Computed values

r2SCAN+rVV10 predicts that cesium hexachlorobismuthate(III) (Cs3BiCl6) [C2/c] has a band centre from the valence band top (filled shells, Cl 3p) of -1.53 eV.
r2SCAN+rVV10 gives Pt3RhTe8 [R-3m] a nearest neighbours (Rh–Te) of 2.65 Å and a nearest neighbours (Pt–Te) of 2.67 Å.
r2SCAN+rVV10 shifted to the HSE06 gap predicts that Cs4ErY3Se8 [R-3m] has a refractive index at long wavelengths of 2.27, an electronic permittivity of 5.18, a refractive index at 589 nm of 2.42, a birefringence at long wavelengths of 0.061, a birefringence at 589 nm of 0.087 and an onset of direct absorption at 1 per μm of 3.34 eV.
r2SCAN gives Sr2RhNbO6 [R-3] an elastic constant (C11) of 251 GPa, an elastic constant (C12) of 173 GPa, an elastic constant (C13) of 142 GPa, an elastic constant (C33) of 245 GPa, an elastic constant (C44) of 74.1 GPa and an elastic constant (C14) of 11.1 GPa.
r2SCAN gives GaZnCa [C2/m] an interband ε2 (0.5 eV) of 29, an interband ε2 (0.75 eV) of 27, an interband ε2 (1 eV) of 32, an interband ε2 (1.25 eV) of 22, an interband ε2 (1.5 eV) of 19 and an interband ε2 (2 eV) of 25.
r2SCAN shifted to the HSE06 gap gives BiAg5F8 [I-4m2] a refractive index at long wavelengths of 1.86, an electronic permittivity of 3.47, a refractive index at 589 nm of 1.92, a birefringence at long wavelengths of 0.028, a birefringence at 589 nm of 0.035 and a Abbe number of 19.
HSE06 gives Pt3EuBa4O12 [C2/m] a theoretical gap of one spin of 3.88 eV.
r2SCAN+rVV10 shifted to the HSE06 gap predicts that PdBaCl5 [Immm] has a refractive index at 589 nm (along a) of 0.16, a refractive index at 589 nm (along b) of 2.41 and a refractive index at 589 nm (along c) of 2.24.
r2SCAN gives TiNbPd6 [P4/mmm] a log moment slope with log volume of 1.55 and a hydrostatic bulk modulus of 200 GPa.
r2SCAN predicts that UY2As3 [I4/mmm] has a field gradient Vzz (Y) of 0.42 ×10²¹ V/m² and a field gradient's asymmetry (Y) of 0.50.
r2SCAN gives Al2Zn2Mg [I4/mmm] a unscreened plasma energy of free electrons of 7.12 eV, a least unscreened plasma energy over polarisations of 4.41 eV, a lowest plasmon of 13.25 eV, a sunlight absorbed by an opaque piece of 30 %, a daylight through a 10 nm film of 7 % and a width of hyperbolic range of 0.46 eV.
r2SCAN+rVV10 shifted to the HSE06 gap predicts that KSn3Br7 [C2/m] has a theoretical onset above band gap of 0.26 eV, an onset of direct absorption at 10 per μm of 3.03 eV, a direct absorption at 589 nm of 0.00 per μm and an efficiency of an ideal solar cell 0.5 μm thick by direct absorption of 7.0 %.